1. amorphous InGaZnO4 of low density (5.24 g/cm³), O atom (bonded to 2 In and 2 Zn; 2.71 Å from the defect) at an O vacancy (charge 0; the missing O was bonded to 1 In, 1 Ga and 1 Zn; nearest metals Ga at 1.5 Å, Zn at 1.7 Å, In at 2.3 Å, Zn at 3.0 Å and Zn at 3.2 Å): HSE06 on r2SCAN geometries (remark: such values missed their lab check; a learned potential made the glass; the structure isn't a minimum in HSE06) electric quadrupole coupling constant C_Q of the O-17 nucleus -2.29 MHz